DFT results

| compound | symmetry | system | functional | result |
|---|---|---|---|---|
| Ba4BiAsO8 | Cmmm | +0.75% uniaxial strain along [100] | MACE-MPA-0 (machine-learned potential) | energy relative to the unstrained structure 0.293 meV/atom; uniaxial stress (tension positive) 0.704 GPa |
| Pt5 S3 Se5 Te2 | P3m1 | - | r²SCAN+D3(BJ) | enthalpy of formation -0.4 eV atom⁻¹ |